First-principles data

a test of r2SCAN+rVV10's magnetic order (no splitting calculated) gives CsMnP in P4/nmm an average altermagnetic splitting ⟨ΔE⟩ from HSE06 of 0.000 eV. hybrid DFT (HSE06) gives Ba2La6O11 in R-3m a theoretical Eg of 4.5 eV.